DFT results

r²SCAN gives Pt2CdGa in P4/mmm a formation energy of -0.54 eV per atom. DFT-LDA gives Ba2SnPbO6 in Fm-3m a formation energy of -2.33 eV per atom. AM05 predicts that molybdenum ruthenium silicide (MoRuSi) in I4mm, No. 107 has a formation energy of -0.47 eV per atom. GGA-PBEsol predicts that Y3TeS2 in P-3m1 has a formation energy of -1.89 eV per atom. GGA-PBEsol predicts that intermetallic TaRh$_{2}$In in Fm$\bar{3}$m, No. 225 has a formation energy of -0.40 eV per atom. AM05 gives intermetallic RhNiCuGa in F$\bar{4}$3m, No. 216 a formation energy of -0.36 eV per atom. optB88-vdW gives intermetallic MgIrGa in I4mm, No. 107 (remark: doubtful: it includes the strain energy of another functional's geometry) a formation energy of -0.39 eV per atom. TPSS gives intermetallic Nb$_{3}$Ru$_{2}$Cu in P4/mmm, No. 123 (remark: doubtful: it includes the strain energy of another functional's geometry) a formation energy of -0.07 eV per atom. HSE gives Ag3Au2Zn in P4/mmm (remark: doubtful: it includes the strain energy of another functional's geometry) a formation energy of -0.04 eV per atom. MS0 gives intermetallic TiNb$_{2}$Cr in P4/mmm, No. 123 a formation energy of 0.09 eV per atom. GGA-PBEsol gives cadmium manganese sulfide (CdMnS$_{2}$) in Pmm2, No. 25 (remark: not the ground state) a formation energy of -0.52 eV per atom. RPA@r2SCAN predicts that LiBaSH in P4/nmm, No. 129 has a formation energy of -1.37 eV per atom. RPA@r2SCAN predicts that intermetallic NbPt in P4/mmm, No. 123 has a formation energy of -0.69 eV per atom. HSE gives lead mercury zinc sulfide (Pb$_{3}$Hg$_{2}$ZnS$_{6}$) in P3m1, No. 156 a formation energy of -0.39 eV per atom. r²SCAN predicts that ordered Pb$_{2}$CdSe$_{2.5}$S$_{0.5}$ in C2/m, No. 12 has a formation energy of -0.66 eV per atom. optB88-vdW gives GaGeSi$_{6}$ in R3, No. 146 (remark: doubtful: it includes the strain energy of another functional's geometry) a formation energy of 0.19 eV per atom. PET-OMat-S (machine-learned potential) gives intermetallic NbPt$_{2}$Zn$_{3}$ in P4/mmm, No. 123 a formation energy of -0.37 eV per atom. r²SCAN predicts that K$_{2}$NaH$_{2}$F in Cmcm, No. 63 has a formation energy of -1.13 eV per atom. DFT-LDA predicts that ordered V$_{3}$Ge$_{0.5}$Sn$_{0.5}$ in Pm$\bar{3}$, No. 200 (remark: doubtful: it includes the strain energy of another functional's geometry) has a formation energy of -0.21 eV per atom. GGA-PBEsol predicts that intermetallic Zr$_{2}$MoCu in P4/mmm, No. 123 has a formation energy of -0.11 eV per atom. TM predicts that intermetallic Hf$_{3}$RuZn$_{2}$ in P4/mmm, No. 123 has a formation energy of -0.41 eV per atom. GGA-PBEsol gives BaSrCaB$_{2}$O$_{6}$ in Cm, No. 8 a formation energy of -2.93 eV per atom. BLYP gives barium lead platinum oxide (BaPbPtO$_{3}$) in C2/m, No. 12 (remark: doubtful: it includes the strain energy of another functional's geometry) a formation energy of -1.57 eV per atom. DFT-LDA predicts that AsSO$_{3}$F in P2$_{1}$/m, No. 11 has a formation energy of -1.43 eV per atom.